DFT results

LAK on r2SCAN geometries predicts that an O atom (bonded to 1 Ga and 2 Zn; 3.47 Å from the defect) at an O vacancy holding one H (charge -1; as H on metal; the missing O was bonded to 2 Ga and 2 Zn; nearest metals Ga at 1.3 Å, Zn at 1.8 Å, Zn at 2.0 Å, Zn at 3.1 Å and Ga at 3.6 Å) in amorphous In-Ga-Zn-O (In:Ga:Zn = 1:3:6) (remark: such values missed their lab check; a learned potential made the glass; metals trap two of the electrons, and in HSE06 such forms are almost never as stable as charge +1; includes a lasting rearrangement of the glass; the sign means little, as η is near 1) has a quadrupole coupling C_Q of ¹⁷O of 3.52 MHz. RPBE//rev-vdW-DF2 predicts that CH2C(CH)CH2 adsorbed on Mo(111) (remark: the same calculation in rev-vdW-DF2 missed its lab check) has a formation energy (against CH4(g) and H2(g)) of 4.26 eV. rev-vdW-DF2 predicts that the dissociation of adsorbed CHCHCHCHCHCHCCH into adsorbed CHCHCHCHCHCHCC and H on Cu(111) (remark: this method missed its lab check) has an activation barrier from the adsorbed reactant of 1.36 eV. DD-r2SCAN gives mercury on the silicon site (HgSi) in alpha-quartz silica (overall spin moment 0 μB when the defect charge is 0, 1 μB when it is -1, metastable arrangement when it is 0) (remark: a lower electronic state was found; one vibration describes it poorly; such values missed their lab check) a Huang Rhys factor (charge 0, from the geometry of charge -1) of 130, an effective phonon energy (charge 0, along the 0/-1 configuration coordinate) of 16 meV, a Huang Rhys factor (charge -1, from the geometry of charge 0) of 120, an effective phonon energy (charge -1, along the 0/-1 configuration coordinate) of 14 meV, an emission width at 0 K (electron capture at charge 0) of 0.49 eV and an emission width at 0 K (hole capture at charge -1) of 0.52 eV. r2SCAN+rVV10 predicts that the etch reaction ScF3(s) + HCOOH(g) → ScF2(HCOO)(g) + HF(g) of bulk ScF3 in Pm-3m has an overall reaction energy per atom removed of 3.38 eV. HSE06 ΔSCF on r2SCAN geometries gives a hydroxyl's O at interstitial H (charge -1; with two electrons trapped on metals) in amorphous In-Ga-Zn-O (In:Ga:Zn = 2:1:3) (remark: a learned potential made the glass; without the cell's charged background, about 0.2 eV higher per unit of positive charge; most sites may ionize in a larger cell; most sites include a lasting rearrangement of the glass; most sites are probably less stable than at charge +1) a core-level O 1s binding-energy shift (relative to its element's mean in the defect-free film, mean over 8 sites) of 0.80 eV, a core-level O 1s binding-energy shift (relative to its element's mean in the defect-free film, lowest of 8 sites) of -0.12 eV and a core-level O 1s binding-energy shift (relative to its element's mean in the defect-free film, highest of 8 sites) of 1.36 eV. PBE0-D3(BJ)//ωB97X-D3(BJ) gives the gas-phase dissociative ionization e⁻ + PMe2(NHMe) → PMe2⁺ + NHMe + 2 e⁻ (remark: not checked against measurements) a thermochemical threshold energy at 0 K of 11.03 eV. ωB97M-V/SMD//B3LYP-D4 with no outer waters gives aqueous [Sr(C2H3O2)(H2O)8]⁺ (capped square antiprismatic, singlet, ligand bound by 1 carboxyl O; ligand, in any protonation state: acetate) a HOMO energy of -10.148 eV, a LUMO energy (may be a diffuse state) of 0.350 eV, a continuum solvation energy of -331.1 kJ/mol and a dipole moment (about the center of mass) of 12.76 D. LAK on r2SCAN geometries predicts that an In atom (bonded to 5 O; 2.87 Å from the defect) at interstitial H (charge +1; as a hydroxyl; nearest metals Ga at 2.5 Å, In at 2.6 Å, In at 2.7 Å, In at 2.9 Å and Ga at 2.9 Å) in amorphous form of InGaZnO4 (remark: such values missed their lab check, which had only other elements; a learned potential made the glass; includes a lasting rearrangement of the glass) has a quadrupole coupling C_Q of ¹¹⁵In of -201 MHz. rev-vdW-DF2 gives the reaction Ta(CH3NCH2)(N(CH3)2)* → Ta(N(CH3)2)* + CH3NCH2* on Si-terminated TaSi2(10-12) (remark: the saddle has no imaginary mode on a rigid slab; the barrier may be too low, as DFT didn't follow the whole path) a Ta-N distance in the transition state (breaking bond) of 2.93 Å, a net Bader charge on the adsorbate in the transition state of -0.09 e and a zero-point correction to the forward barrier of -0.02 eV. r2SCAN ΔSCF on r2SCAN+rVV10 geometries gives a surface Ru atom (bonded to 2 H and 9 Ru, and to O of the adsorbate; level with the adsorbate-free surface's top heavy atom; one of 3 alike) beside reacted CF3COOH (turned into C2H2F3O2 (with H from the slab, on Ru)) on (0001) surface of ruthenium with every fcc hollow occupied by one hydrogen atom (θ = 0.99 nm⁻²) (remark: its lab check passed, but had no case like this; other products may be lower) a core-level Ru 3d5/2 binding energy (from the Fermi level, calibrated to one measured line) of 279.95 eV, a core-level Ru 3d5/2 binding-energy shift (relative to the substrate's own line) of -0.05 eV, an initial-state part of the Ru 3d5/2 shift (relative to the substrate's own line) of 0.02 eV and a final-state (screening) part of the Ru 3d5/2 shift (relative to the substrate's own line) of -0.07 eV. RPBE//rev-vdW-DF2 gives SiBr2Cl2* → SiBr2Cl* + Cl* on the Si-terminated (10-11) surface of hexagonal MoSi2 (remark: not checked against measurements; the surface itself rearranges) a reaction energy (each species adsorbed separately) of -0.16 eV. RPBE predicts that a single W atom adsorbed on the bare (001) surface of W2N in the tetragonal β-Mo2N structure (remark: the same calculation in r2SCAN+rVV10 missed its lab check on metal adatoms; the adatom is metastable, as it's lower once it enters or rearranges the surface; the surface is metastable, as it has a lower form) has an adsorption energy from the free atom (negative if bound) of -5.162 eV. rev-vdW-DF2//r2SCAN+rVV10 predicts that Si2Cl6 adsorbed on a full inhibitor layer of aniline (bound by aniline → C6H6N* + ½ H2; 2.0 per nm²), less one molecule per cell, on clean tungsten (110) surface (in-plane cell area 1.48 nm²) (remark: not checked against measurements; a better pose may have been missed) has a molecular adsorption energy (negative if bound) of -0.67 eV. ωB97X-D3(BJ) gives gaseous GaH2(OiPr) (name: dihydrido(isopropoxo)gallium) a zero-point energy of 3.056 eV. r2SCAN+rVV10 on rescaled r2SCAN geometries predicts that a fluorine interstitial defect (F_i) in tetragonal TiAlN2 in I4_1/amd, no. 141 (F kicks out one N and occupies its site, HF and H2 partial pressures of 1 bar each, neglecting compound formation) (remark: not checked against measurements) has a log10 of the solubility in F atoms per host atom (100 °C) of -67.2, a log10 of the solubility in F atoms per host atom (400 °C) of -39.3 and a log10 of the solubility in F atoms per host atom (800 °C) of -26.3. transition-state theory on HSE06-D3(BJ)//r2SCAN+rVV10 with a ωB97M-V cluster correction predicts that the etch step (*Si)2(*SiCl)SiCl + H2O(g) + H2O(g) → (*Si)2(*SiCl)Si(OH) + HCl(g) + H2O(g) (H2O replacing Cl, with a second H2O as the proton's relay) on (2×1)-reconstructed Si(100) surface with each dimer atom capped by a single Cl (A_cell = 1.18 nm²) (remark: r2SCAN+rVV10 missed its lab check on barriers; the products lie above the transition state) has a log10 of the rate constant of crossing the barrier in s⁻¹ (from the adsorbed state, 25 °C) of 8.2, a log10 of the rate constant of crossing the barrier in s⁻¹ (from the adsorbed state, 250 °C) of 10.0 and a log10 of the rate constant of crossing the barrier in s⁻¹ (from the adsorbed state, 600 °C) of 10.9. rev-vdW-DF2 on r2SCAN+rVV10 geometries gives isolated yttrium atom on a free-standing hexagonal BN monolayer with a quadruple vacancy, formed by removing one B atom and the three atoms bonded to it (remark: the same calculation in r2SCAN+rVV10 missed its lab check) a binding energy (at its deepest site, against the free atom, positive if bound) of 2.60 eV, an energy relative to the free atom (at the transition state for passing through) of -2.56 eV, an energy relative to an adatom on the pristine sheet (at its deepest site) of -2.03 eV and an energy relative to an adatom on the pristine sheet (at the transition state for passing through) of -1.99 eV. harmonic transition-state theory on RPBE//rev-vdW-DF2 gives the surface reaction SiH3I_ads → SiH3_ads + I_ads on Ti5Si3(0001), Si/Ti termination (remark: its magnetic state may differ from rev-vdW-DF2's; the program warned about an electronic state; an adsorbate has partly split; it probably has a faster way to split) a log10 of the forward rate constant in s⁻¹ (200 °C) of 7.6, a log10 of the forward rate constant in s⁻¹ (300 °C) of 8.4 and a log10 of the forward rate constant in s⁻¹ (400 °C) of 9.0. DFT-r2SCAN gives wurtzite Al0.67Sc0.33N with O on 6.25% of the anion sites and compensating vacancies on 2.08% of the cation sites (stress-free, one quasi-random Al31Sc16N45O3 cell) (remark: the same calculation in r2SCAN+rVV10 missed its lab check) an optical permittivity perpendicular to c of 4.82 and an optical permittivity along c of 5.00. scalar-relativistic MP2 predicts that a neutral Ga atom interacting with a neutral Os atom in vacuum (lowest-energy state found, zero impact parameter, as a function of c.m. collision energy) (remark: not checked against measurements; lacks spin-orbit coupling, which matters here; less sure, as one determinant describes the pair poorly) has a distance of closest approach (at 1 eV) of 1.849 Å and a distance of closest approach (at 30 eV) of 1.380 Å. transition-state theory on optB88-vdW//r2SCAN+rVV10 gives the reaction MoCl5 → MoCl4* + Cl* at a full inhibitor layer of aniline (bound by aniline + OH* → C6H6N* + H2O; 4.5 per nm²) on OH-terminated amorphous Al2O3 (7.2 OH nm⁻²) (at a gas pressure of 10 Pa, in a 1.11 nm² simulation cell) (remark: not checked against measurements; a structure isn't fully relaxed; from a constrained structure, not a true saddle; one patch of a glass that a learned potential made; the final products' energy is unknown; the slab has a lower form; with estimated vibrations) a log10 of the net rate per site in s⁻¹, ignoring competing reactions (250 °C) of -34.3, a log10 of the net rate per site in s⁻¹, ignoring competing reactions (400 °C) of -27.2 and a log10 of the net rate per site in s⁻¹, ignoring competing reactions (550 °C) of -22.7. transition-state theory with Eckart tunneling on ωB97M-V//ωB97X-D3(BJ) predicts that the gas-phase reaction HCl + SiF(OSiH3)3 → HF + SiCl(OSiH3)3 (second reactant: a molecular model of a fluoride; surface modeled: silica) (remark: not checked against measurements) has a log10 of the rate constant in cm³ molecule⁻¹ s⁻¹ (100 °C, high-pressure limit) of -36.4, a log10 of the rate constant in cm³ molecule⁻¹ s⁻¹ (200 °C, high-pressure limit) of -31.6, a log10 of the rate constant in cm³ molecule⁻¹ s⁻¹ (300 °C, high-pressure limit) of -28.4 and a log10 of the rate constant in cm³ molecule⁻¹ s⁻¹ (400 °C, high-pressure limit) of -26.1. r2SCAN on r2SCAN+rVV10 geometries gives a surface Ga atom (bonded to 3 O, and to Cl of the adsorbate; 0.1 Å above the adsorbate-free surface's top heavy atom; one of 2 alike) beside the adsorbed product of the step HfCl4 → HfCl3* + Cl* on bare β-Ga2O3 (010) surface (θ = 0.73 nm⁻²) (remark: the surface is metastable, as it has a lower form; the product may have lower forms) a Bader charge of Ga (ground state) of 1.80 e, a Bader charge of Ga (with the core hole, counting its charge) of 2.16 e and a range of the initial-state Ga 2p3/2 shifts over the like atoms (highest less lowest) of 0.15 eV.